DFT results

r²SCAN predicts that Zr₇ZnP₈ in Fm3̄m, #225 has a redness a* less yellowness b* of -5.

r²SCAN gives Li₄BaAl in Cmcm, #63 an energy of formation of -0.04 eV/atom.

r²SCAN predicts that Rh₃S₄ in C2/m, #12 has a net moment of 0.00 μB/atom.

r²SCAN gives Mn2PdAu in I4/mmm a net moment of 0.00 μB/atom.

r2SCAN+rVV10 gives HgV2O6 in C2/m a change of the mean refractive index with pressure of 26.98 10⁻³ per GPa, a largest stress-optic coefficient of 30.37 per TPa, a largest acousto-optic figure of merit for longitudinal sound of 118.21 10⁻¹⁵ s³/kg and a largest Brillouin figure n⁷p²/ρv of 2210 10⁻⁹ m² s/kg.

HSE06 gives TlAlO₂ in R32, #155 a calculated band gap of 3.41 eV.

r²SCAN predicts that Pb2RhF7 in P21/c has an electronic permittivity of 3.40, a lowest optical vibration at Γ of 36 cm⁻¹, a highest vibration at Γ, with the longitudinal shift of 551 cm⁻¹ and a polar coupling factor 1/ε∞ − 1/ε0 of 0.241.

r2SCAN+rVV10 predicts that TaPt₃ in P2₁/m, #11 has a net moment of 0.00 μB/atom.

r²SCAN gives RuB2-type OsB₂ a density of 12.82 g/cm³, an energy above competing phases of -4 meV/atom, a cohesive energy of 7.07 eV/atom and a states at Fermi level of 0.18 per eV per atom. Experimentally, OsB2 (Pmmn) has a density of 12.83 g/cm³ (orthorhombic, theoretical density from lattice).

r²SCAN gives ZnCN2 in R-3m a mean electron mass of 0.66 m_e.

r2SCAN+rVV10 gives BeSnF₄ in Pbcn, #60 a net moment of 0.00 μB/atom.

r2SCAN+rVV10 predicts that Ho₂CuSb₄ in Amm2, #38 has a density of 7.84 g/cm³, an energy above competing phases of 291 meV/atom and a states at Fermi level of 0.48 per eV per atom.